DFT results

According to r2SCAN+rVV10, a free-standing (001) film of 6 cation layers cut from polar orthorhombic (Pca21) ZrO2 (polar axis c, with 1 H2O taken up on each face per 27 Å² cell, faces named by its polarization as cut) (remark: not checked against measurements; the film left that phase as it relaxed, and what it became depends on the search) has a half the slab's total excess 2D stress along the 5.06 Å lattice vector (tensile positive) of -1.36 N/m, a half the slab's total excess 2D stress perpendicular to the 5.06 Å lattice vector (tensile positive) of 3.93 N/m and an absolute excess shear stress per surface along the 5.06 Å lattice vector of 0.85 N/m.